Simulation summary

With RPBE//rev-vdW-DF2, we obtain for the reaction Rh(acac)(cod)* + O* → Rh(cyclo[CCH2CH2CHCHCH2CH2CH])(acac)* + OH* on Rh(211) precovered with 7.9 O per nm² (1.78 nm² cell, acac: acetylacetonate, cod: 1,5-cyclooctadiene) (remark: the surface itself rearranges; the layer rearranges into a higher form than its reference, and a lower one may exist; the barrier may be too high, as the path starts above the reactants' lowest state) an energy barrier measured from the isolated adsorbed reactants of 3.47 eV.

With rev-vdW-DF2, we obtain for the conversion of Si3H8* and Br* into SiH3SiH2SiH2* and HBr* over the silicon-terminated (10-11) facet of hexagonal MoSi2 (remark: this method missed its lab check; the surface itself rearranges) an energy barrier measured from the isolated adsorbed reactants of 1.77 eV.